According to r2SCAN with spin–orbit coupling + Boltzmann transport, RhZn [Pm-3m] (remark: the same calculation in r2SCAN missed its lab check) has a λ_mfp at 295 K, from ρλ/ρe-ph of 14.5 nm and a λe (current-weighted, T = 295 K) of 16.1 nm.

At the PBEsol + Boltzmann transport level, CrB-type nickel monoboride (remark: the same calculation in r2SCAN missed its lab check) shows an electron mean free path in the a direction at 295 K, as the ρλ product over the electron-phonon resistivity of 11.9 nm, a phonon-limited electron mean free path at 295 K along the b axis, calculated as ρλ divided by the phonon-limited resistivity of 11.2 nm, a c-axis electron mean free path at 295 K, ρλ/ρph of 10.3 nm, an electron mean free path along [100], weighted by contribution to the current, at 295 K of 12.9 nm, a current-weighted electron mean free path along the b axis at 295 K of 11.8 nm and a current-weighted electron mean free path along the c axis at 295 K of 11.5 nm.

According to RPBE + Boltzmann transport, ScNi2Si2 [I4/mmm] (remark: the same calculation in r2SCAN missed its lab check) has an electron mean free path in the a direction at 295 K, as the ρλ product over the electron-phonon resistivity of 5.43 nm, a c-axis electron mean free path at 295 K, ρλ/ρph of 5.97 nm, an electron mean free path along [100], weighted by contribution to the current, at 295 K of 6.30 nm and a current-weighted electron mean free path along the c axis at 295 K of 6.79 nm.

According to r2SCAN + Boltzmann transport, B2 ScCu [Pm-3m] (remark: this method missed its lab check) has a λ_mfp at 295 K, from ρλ/ρe-ph of 4.12 nm and a λe (current-weighted, T = 295 K) of 4.25 nm.